1. La$_{3}$Mg$_{2}$Au$_{2}$Si$_{4}$ [Immm, orthorhombic]: DFT-r2SCAN theoretical band gap 0.00 eV
2. K2CaSnS4 [I-42m]: DFT-HSE06 theoretical band gap 3.60 eV
3. K$_{3}$InP$_{2}$ [Ibam, orthorhombic]: DFT-HSE06 theoretical band gap 1.63 eV
4. BiNiSe [P2$_{1}$3, cubic]: DFT-HSE06 theoretical band gap 0.00 eV
5. RbGd$_{2}$CuSe$_{4}$ [Cmcm, orthorhombic]: DFT-HSE06 theoretical band gap 1.68 eV
6. TbDyI6 [C2]: r2SCAN+rVV10 (remark: 4f levels left out) theoretical band gap 2.96 eV
7. tetragonal Cu2SmGe2 [I4/mmm, No. 139]: DFT-r2SCAN (remark: 4f levels left out) theoretical band gap 0.00 eV
8. TaVSe$_{3}$ [C2/m, monoclinic]: DFT-HSE06 theoretical band gap 0.20 eV
9. Ag$_{5}$BiO$_{5}$ [C2/m, monoclinic]: DFT-r2SCAN theoretical band gap 0.00 eV
10. Rb2KLiTe2 [Ibam]: DFT-HSE06 theoretical band gap 2.85 eV
11. C$_{6}$H$_{17}$BClN [P2$_{1}$, monoclinic]: r2SCAN+rVV10 theoretical band gap 6.25 eV
12. MnCl$_{2}$·2H$_{2}$O [C2/m, monoclinic]: GW (G₀W₀@r2SCAN) theoretical band gap 6.42 eV